When MnP-type iron monophosphide in Pnma is calculated with PW91 (remark: doubtful), the electronic density of states near the Fermi level (within about 0.2 eV) is 0.230 states/eV per atom.
We ran GGA-PBEsol on ordered W₀.₅Mo₀.₅ in Cmmm (at the lattice parameters of TaMo) and found that its electronic density of states near the Fermi level (within about 0.2 eV) is 0.544 states/eV per atom and its average vF is 7.266 10⁵ m/s.